Computed values

amorphous InGaZnO4 (cooled at 270 K/ps), O atom (bonded to 3 In and 1 Zn; 2.56 Å from the defect) at an O vacancy holding one H (charge -1; as H on metal; the missing O was bonded to 2 In and 1 Ga; nearest metals Zn at 1.5 Å, In at 1.9 Å, Zn at 2.1 Å, Zn at 2.6 Å and Ga at 3.0 Å)
functional: DFT (r2SCAN)
remark: not checked against measurements; a learned potential made the glass; metals trap two of the electrons, and in HSE06 such forms are almost never as stable as charge +1; includes a lasting rearrangement of the glass; without the cell's charged background, about 0.2 eV higher per unit of positive charge; with the core hole its sign may differ
ΔE_B(O 1s, initial state) with respect to the pristine-film O average: 0.32 eV
initial-state chemical shift of the O 1s XPS binding energy from the same atom's defect-free value: 0.14 eV